DFT results

At the r²SCAN+rVV10 level, Rb2GeBr6 [Fm-3m, #225] shows an electron DOS effective mass of 0.33 mₑ, an effective density of states in the conduction band at 300 K of 4.7e+18 cm^-3, an energy separation to the next conduction band of 4.50 eV, a hole effective mass of 1.5 mₑ, a DOS effective mass m*_DOS (holes) of 5.7 mₑ and an effective density of states at the valence band edge at 300 K of 3.4e+20 cm^-3.

At the r²SCAN+rVV10 level, CsRb2MgCl5 [Immm, #71] shows an electron DOS effective mass of 0.46 mₑ, an effective density of states in the conduction band at 300 K of 7.8e+18 cm^-3, an energy separation to the next conduction band of 1.30 eV, a hole effective mass of 3.2 mₑ, a DOS effective mass m*_DOS (holes) of 9.2 mₑ and an effective density of states at the valence band edge at 300 K of 7.1e+20 cm^-3.

At the r²SCAN+rVV10 level, Ag5GaCl8 [I-4, #82] shows an electron DOS effective mass of 0.49 mₑ, an effective density of states in the conduction band at 300 K of 8.6e+18 cm^-3, an energy separation to the next conduction band of 1.17 eV, a hole effective mass of 2.2 mₑ, a DOS effective mass m*_DOS (holes) of 2.6 mₑ and an effective density of states at the valence band edge at 300 K of 1e+20 cm^-3.

According to r²SCAN+U+rVV10, TlBiMn2Cl8 [P-1] has an electron DOS effective mass of 4.2 mₑ, an effective density of states in the conduction band at 300 K of 2.2e+20 cm^-3, an energy offset of the next same-spin conduction band of 0.15 eV, a hole effective mass of 3.1 mₑ, a DOS effective mass m*_DOS (holes) of 5.1 mₑ and an effective density of states at the valence band edge at 300 K of 2.9e+20 cm^-3.

According to r²SCAN+rVV10, CsH [Pm-3m] has an electron DOS effective mass of 1.2 mₑ, an effective density of states in the conduction band at 300 K of 3.3e+19 cm^-3, an energy separation to the next conduction band of 0.00 eV, a hole effective mass of 0.54 mₑ, a DOS effective mass m*_DOS (holes) of 0.51 mₑ and an effective density of states at the valence band edge at 300 K of 9.2e+18 cm^-3.

According to r2SCAN, K4CrO5 [I4] has an electron DOS effective mass of 33 mₑ, an effective density of states in the conduction band at 300 K of 4.9e+21 cm^-3, an energy separation to the next conduction band of 0.34 eV, a DOS effective mass m*_DOS (holes) of 42 mₑ, an effective density of states at the valence band edge at 300 K of 6.9e+21 cm^-3 and a valence-band separation Ev1 − Ev2 of 0.72 eV.

At the r²SCAN+rVV10 level, C14H18Br2N2S2 [P-1, #2] shows an electron DOS effective mass of 3.7 mₑ, an effective density of states in the conduction band at 300 K of 1.8e+20 cm^-3, an energy separation to the next conduction band of 1.55 eV, a hole effective mass of 3.9 mₑ, a DOS effective mass m*_DOS (holes) of 7.3 mₑ and an effective density of states at the valence band edge at 300 K of 4.9e+20 cm^-3.

According to r2SCAN, Fr2NaIrF6 [Fm-3m] has an electron DOS effective mass of 3.8 mₑ, an effective density of states in the conduction band at 300 K of 1.9e+20 cm^-3, an energy separation to the next conduction band of 0.34 eV, a hole effective mass of 26 mₑ, a DOS effective mass m*_DOS (holes) of 43 mₑ and an effective density of states at the valence band edge at 300 K of 7.1e+21 cm^-3.

According to r2SCAN, Li2S [Pnma, #62] has an electron DOS effective mass of 1.8 mₑ, an effective density of states in the conduction band at 300 K of 5.9e+19 cm^-3, an energy separation to the next conduction band of 0.70 eV, a hole effective mass of 0.98 mₑ, a DOS effective mass m*_DOS (holes) of 1.8 mₑ and an effective density of states at the valence band edge at 300 K of 5.9e+19 cm^-3.

According to r2SCAN, LiAg2PuO4 [P2/m, #10] has an electron DOS effective mass of 8.0 mₑ, an effective density of states in the conduction band at 300 K of 5.7e+20 cm^-3, an energy offset of the next same-spin conduction band of 0.35 eV, a hole effective mass of 3.5 mₑ, a DOS effective mass m*_DOS (holes) of 3.4 mₑ and an effective density of states at the valence band edge at 300 K of 1.6e+20 cm^-3.

At the r²SCAN+rVV10 level, RbFe2Te3 [Cmcm] shows an electron DOS effective mass of 4.7 mₑ, an effective density of states in the conduction band at 300 K of 2.5e+20 cm^-3, an energy offset of the next same-spin conduction band of 0.00 eV, a hole effective mass of 0.88 mₑ, a DOS effective mass m*_DOS (holes) of 1.4 mₑ and an effective density of states at the valence band edge at 300 K of 4.1e+19 cm^-3.

According to r²SCAN+rVV10, SrBr2·2H2O [C2/m, #12] has an electron DOS effective mass of 0.40 mₑ, an effective density of states in the conduction band at 300 K of 6.4e+18 cm^-3, an energy separation to the next conduction band of 0.90 eV, a hole effective mass of 1.4 mₑ, a DOS effective mass m*_DOS (holes) of 4.3 mₑ and an effective density of states at the valence band edge at 300 K of 2.3e+20 cm^-3.